{"formula": "AgTe5", "sg": "Cmcm", "xc": "r2SCAN+rVV10", "magnetic moment [μB/atom]": 0.00}